Computed values

Task: estimate the DFT-r2SCAN result for orthorhombic ordered In₀.₅Al₀.₅Sb (Pmm2, No. 25).
Answer: calculated band gap 0.90 eV

Task: estimate the rev-vdW-DF2 result for cubic Ca₂AgCd (Fm3̄m, No. 225).
Answer: calculated band gap 0.00 eV

Task: estimate the optB86b-vdW result for trigonal GeSi₆C (P3m1, No. 156).
Answer: calculated band gap 0.00 eV

Q: What does PBE0 give for CsRbP2F8 (C2)?
A: The calculated band gap is 6.75 eV.